r²SCAN gives a neutral B interstitial in In2GaB3N3P3 (P31m) (36-atom cell, from the pure elements) (remark: doubtful: it includes the strain energy of another functional's geometry) a formation enthalpy of 3.13 eV.
GGA-PBEsol predicts that In2GaAlSb3As (Cm) has an energy relative to the composition-weighted average of In$_2$GaAlSb$_4$ and In$_2$GaAlAs$_4$ in their Cm forms of 3.319 meV atom⁻¹.
GGA-PBEsol gives Sn$_2$Cu$_3$Ni$_3$ (P-6m2) a cell length a of 5.345 Å and a cell length c of 4.223 Å.
PBE+rVV10L gives a thin (001)-oriented layer of TiSi$_2$ (titanium disilicide) (about 7 Å thick, with Al for the outermost Si) a near-Fermi-level density of states (DOS, window half-width ≈ 0.2 eV) of 0.825 states/eV per atom.
GGA-PBE gives the (010) face of WP$_2$ (tungsten diphosphide) (Cmc2$_1$) (16.8 Å film) an electron work function of 4.92 eV.
GGA-PBEsol predicts that Sn$_3$Ag$_2$CdSc$_3$ (Amm2) has a ρ$_{calc}$ of 7.143 g cm⁻³, an average nearest-neighbor distance ⟨d$_{NN}$⟩ of 2.819 Å, a cell length a of 4.339 Å, a unit-cell edge length b of 12.22 Å, a cell length c of 7.181 Å and an average distance from Ag to its 12 nearest neighbors of 3.089 Å.
WC gives an Al$_2$CuNi(110) slab (P4/mmm) (10.2 Å film) (remark: doubtful: it includes the strain energy of another functional's geometry) a surface energy per unit area of 1.44 J/m2.
GGA-PBEsol gives a δ′-niobium(III) nitride(10-10) slab (P6$_3$/mmc) (10.3 Å film) a near-Fermi-level density of states (DOS, window half-width ≈ 0.2 eV) of 0.532 states/eV per atom.
GGA-PBE gives the (11-20) surface of CuPt-ordered GaAlAs2 (R3m) (6.0 Å film) a calculated E$_g$ (direct) of 0.428 eV.
HSE predicts that a thin (001)-oriented layer of PbSe (lead monoselenide) (about 9 Å thick, with Mg for the outermost Pb) has an E$_{vac}$ − E$_{VBM}$ of 5.47 eV.
MS2 gives RbCsTeSe$_4$ (Cm) an electron effective mass m* of 0.46 m_e.
GGA-PBEsol predicts that NiAs-type chromium(II) telluride (P6$_3$/mmc) has a total magnetic moment per atom of 1.70 μB/atom. In the lab, CrTe (P63/mmc) shows a saturation moment per atom of 1.25 μB (0 K).
rev-vdW-DF2 gives NbSeTe (P3m1) a near-Fermi-level density of states (DOS, window half-width ≈ 0.4 eV) of 0.778 states/eV per atom.
TPSS gives a neutral Al vacancy (next to 8 Al and 5 Ni) in Ni2Al5 (C2/m) (28-atom cell) a near-Fermi-level density of states (DOS, window half-width ≈ 0.4 eV) of 0.357 states/eV per atom.
DFT-LDA predicts that a two-dimensional (2D) nanosheet of skippenite (Bi$_2$Se$_2$Te) (R-3m) (3 layers) has a directionally averaged hole effective mass (harmonic mean) of 0.499 m_e.
PBE+D4 predicts that a Cd$_2$BaP$_2$(10-11) slab (P-3m1) (6.9 Å film) has an E$_{vac}$ − E$_{VBM}$ of 3.53 eV.
GGA-PBE predicts that Hf2SnSiO8 (Pmm2) has an average distance from Sn to its 4 nearest neighbors of 1.938 Å.
r²SCAN predicts that In2O3 (C2/c) has a calculated band gap E$_g$ of 1.69 eV. In experiments on In2O3 (bixbyite), the optical gap is 3.7 eV (onset of strong direct absorption, not the fundamental gap, optical absorption).
DFT-LDA gives HfZrGeTiO$_8$ (I-4) (remark: doubtful: the cell and its end members may not have kept one structure) an energy relative to the composition-weighted average of HfZr$_2$TiO$_8$ and HfGe$_2$TiO$_8$ in their I-4 forms of 31.79 meV atom⁻¹.
PBE+D3(BJ) gives the neutral W vacancy in MoWSe$_3$Te (P3m1) (24-atom cell) a calculated gap between the highest occupied and lowest unoccupied levels of 0.000 eV.
PET-OMat-S (machine-learned potential) gives Zn at the Pd position (4-fold site) in Pd$_2$Si (dipalladium silicide) (P31m) (1 in 18) a substitution energy of 1.28 eV.
WC predicts that CaF2-type nickel disilicide has a near-Fermi-level density of states (DOS, window half-width ≈ 0.2 eV) of 0.305 states/eV per atom and an average v$_F$ of 6.872 10⁵ m/s.
PW91 predicts that Pb substituting for In in InGa3Al2N6 (P-4m2) (1 in 4) (remark: doubtful: it includes the strain energy of another functional's geometry) has a substitution energy of 2.29 eV.
PET-OMat-S+D3(BJ) (machine-learned potential) gives WRb$_4$SeO$_6$ (P3) a bulk modulus B of 23 GPa.